First-principles data

| formula | space group | system | experiment | functional | computed bandgap [eV] |
|---|---|---|---|---|---|
| antiperovskite Ti<sub>3</sub>AlN | - | - | - | WC | 0.00 |
| CuAu-ordered In<sub>0.5</sub>Ga<sub>0.5</sub>Sb | - | biaxially strained by -0.5% in the (001) plane | unstrained In0.5Ga0.5Sb (alloy, F-43m): band gap = 0.43 eV | PBE | 0.00 |
| Ti2VCN2 | C2/m | - | - | PBEsol | 0.00 |
| Ge1 Si1 Ti1 Zr1 | Pm | uniaxial strain ε = -0.8% along [010] | - | r2SCAN | 0.00 |
| Cd1 Mg1 S4 Zn2 | P3m1 | biaxially strained by -0.75% in the (0001) plane | - | PBEsol | 1.61 |
| Ca1 O2 Se1 Ti1 | Pmm2 | - | - | HSE03 | 2.36 |
| TlSe-type In<sub>0.5</sub>Ga<sub>0.5</sub>Se | - | biaxially strained by +1.5% in the (110) plane | - | HSE06 | 0.34 |
| O6 W1 Y2 | Cmce | fixed Bi<sub>2</sub>WO<sub>6</sub> cell | - | PBE | 1.00 |